DFT results

gaseous AlMe2(OH2), name: aquadimethylaluminium by ωB97M-V without VV10//ωB97X-D3(BJ) -> permanent dipole moment (PDM) 3.82 D
gas-phase dissociative ionization e⁻ + InMe(NMe2)2 → In(NMe2)2⁺ + CH3 + 2 e⁻ by r²SCAN-D4//ωB97X-D3(BJ) (remark: not checked against measurements; a ground state's spin is unsure) -> thermodynamic energy threshold E_thr at 0 K 8.80 eV
the reaction Ru(CH3C(O)CC(CH3)O)(acac)2* → Ru(acac)2* + CH3C(O)CC(CH3)O* on Ru/Si-terminated CsCl-type RuSi(110), acac: acetylacetonate by optB88-vdW//rev-vdW-DF2 (remark: the same calculation in rev-vdW-DF2 missed its lab check) -> Ea from the adsorbed reactant 0.44 eV
4H-SiC (P63mc) with Bi on 6.25% of the C sites (3.0×10²¹ cm⁻³), periodic array of neutral dopants, site beside 4 Si (hexagonal), at the undoped r2SCAN lattice, site symmetry 3m, no spin-orbit coupling by LAK on r²SCAN geometries (remark: not checked against measurements; another form is close in energy, and other methods may prefer it) -> total magnetic moment per dopant 0.54 μ_B, local magnetic moment of Bi 0.13 μ_B, magnetic moment on the atoms neighboring Bi 0.06 μ_B
bond cleavage in Ta(NH)Cl₂* yielding Ta(NH)Cl* + Cl* on ε-TaN(101̄1) terminated by N atoms by harmonic transition-state theory on r²SCAN+rVV10//rev-vdW-DF2 (remark: the same calculation in rev-vdW-DF2 missed its lab check on barriers; the barrier may be far too high, as the path may not begin at the reactant's lowest pose) -> log10 of the forward rate constant in s⁻¹ at 200 °C 5.7, log10 of the forward rate constant in s⁻¹ at 300 °C 6.9, log10 of the forward rate constant in s⁻¹ at 400 °C 7.8, log10(k_rev/s⁻¹) at 300 °C, per site at unit coverages 5.3
adsorbate-free Rh (111) facet, surface Rh atom (bonded to 9 Rh, and to Ga of the adsorbate; level with the adsorbate-free surface's top heavy atom; one of 2 alike) beside reacted GaMe3 (split into CH3Ga (on Rh) and 2 × CH3 (on Rh)), coverage 1.01 per nm² by r²SCAN+rVV10 (remark: other products may be lower) -> shortest Rh-Rh bond distance 2.65 Å, d_max(Rh–Rh) 2.77 Å, Rh–Ga bond length to the adsorbate 2.42 Å
gaseous TaCl3(NEtMe)⁻, singlet, anion of: trichloro(ethylmethylamido)tantalum by ωB97M-V//ωB97X-D3(BJ) (remark: a ground state's spin is unsure; spin-contaminated) -> singlet–triplet splitting ΔEST (triplet minus singlet, no ZPE) 0.02 eV
reaction Ti(N(CH3)2)* + H* → Ti* + HN(CH3)2* on Al-terminated γ-TiAl(110) by r²SCAN+rVV10//rev-vdW-DF2 (remark: the same calculation in rev-vdW-DF2 missed its lab check; the energy of spin polarization is rev-vdW-DF2's; the saddle is only one stage's, and another may be higher; DFT didn't follow the whole path; the slab's lower magnetic state isn't used) -> activation barrier from reactants adsorbed at infinite separation 1.48 eV
amorphous SiO2 with 4.1 OH per nm², C atom (in C4H8O; bonded to 2 H and 2 C; C-C 1.52 Å) of reacted butanal (inserted into a surface Si-O bond), coverage 0.69 per nm² by r²SCAN ΔSCF on r²SCAN+rVV10 geometries (remark: not checked against measurements; one small patch, and a learned potential made the glass; the surface is metastable, as it has a lower form; other products may be lower) -> core-level C 1s binding-energy shift (relative to C bonded to 2 H and 2 C in gaseous butanal, 1.52 and 1.52 Å from its heavy neighbours) -0.68 eV, initial-state part of the C 1s shift (relative to C bonded to 2 H and 2 C in gaseous butanal, 1.52 and 1.52 Å from its heavy neighbours) 0.17 eV, final-state (screening) part of the C 1s shift (relative to C bonded to 2 H and 2 C in gaseous butanal, 1.52 and 1.52 Å from its heavy neighbours) -0.85 eV
amorphous HfO2 with 6.7 OH per nm², O atom (in CO2; bonded to C, and to Hf of the surface) of reacted CO2 (turned into CHO3 (with OH from the slab, on Hf)), coverage 0.84 per nm² by PBEsol ΔSCF on r²SCAN+rVV10 geometries (remark: not checked against measurements; one small patch, and a learned potential made the glass; other products may be lower) -> O 1s CLS vs. C-bonded O in gas-phase CO₂ -5.14 eV
CH₃Br* → CH₃* + Br* on Mo(321) by optB88-vdW//rev-vdW-DF2 (remark: not checked against measurements) -> ΔEr (each adsorbed species calculated separately) -2.64 eV
the Σ83 (119)[1-10] symmetric tilt grain boundary in rock-salt ZrN by r2SCAN meta-GGA (remark: not checked against measurements) -> grain-boundary energy γGB 2.17 J m⁻², interfacial excess volume per unit area 1.06 Å
random wurtzite Al0.667In0.333N alloy by r2SCAN meta-GGA -> mean Bader charge per Al atom 2.49 e, mean Bader charge per In atom 1.56 e, mean Bader charge per N atom -2.18 e
(101̄0) surface of β-Si₃N₄ bearing 4.5 NH₂ and 4.5 NH per nm², recoil ejection of NH2 from the surface, kick along the outward normal to the group NH2 as a whole, which has 1 N-Si bond to the surface and whose N lies 0.52 Å below the highest atom, 1.32 nm² cell at 0 K by HSE06 on r²SCAN geometries (remark: not checked against measurements) -> neutral NH₂ removal energy at frozen geometry 4.74 eV
NiSi (nickel monosilicide) (No. 62), Pt-on-Ni substitution (PtNi) by PBEsol + defect scattering theory (remark: not checked against measurements) -> direction-averaged residual resistivity per atomic percent in the dilute limit 1.85 μΩ cm per at.%
SF₆/NiAl(110) adsorption system with a bare substrate, coverage 1.08 per nm², intact by r²SCAN+rVV10 (remark: at best metastable, as a reacted form is lower in r2SCAN+rVV10) -> shortest nonbonded F···Al distance between adsorbate F and surface Al 3.37 Å, largest change in S-F bond length on adsorption 0.005 Å